cubic CuSbF6 (No. 225); HSEsol; magnetization M 0.00 Bohr magnetons per atom
tetragonal Al4V5 (No. 139); MACE-MPA-0 (machine-learned potential); enthalpy of formation -0.15 eV atom⁻¹
dimorphite (As4S3), +1% biaxial strain in the (001) plane; rev-vdW-DF2; average electron effective mass 0.82 m_0
rhombohedral ZnHgSTe (No. 160); PBEsol; min. optical phonon freq. at Γ (imag. as negative) 33.19 1/cm